Calculated properties

Within PBEsol+DMFT, tetragonal GaNiY2 in P4/mmm, No. 123 is found to have a maximum dynamically screened moment of a d shell in the paramagnetic state of 0.111 μ_B, a largest unscreened (instantaneous) d-shell local moment of 1.027 μ_B and a m*/m_band of 1.152.